Simulation summary

compound & system & functional & remark & principal ⁵¹V hyperfine coupling constant of smallest magnitude [MHz] & middle ⁵¹V HFC tensor eigenvalue (sorted by absolute value) [MHz] & ⁵¹V HFC tensor eigenvalue with the largest absolute value [MHz] & isotropic hyperfine coupling of vanadium-51 due to core polarisation [MHz] \\
\hline
magnesium oxide & substitutional vanadium impurity at the Mg site, charge +1, spin 1, about D4h symmetry, nucleus: V with 6 O at 2.02 to 2.08 Å, part of the defect and with the most spin & hybrid DFT (HSE06) & transition-metal guests' couplings missed their lab check; the orbital term is left out, and may be large & -21.2 & -181 & -181 & -236 \\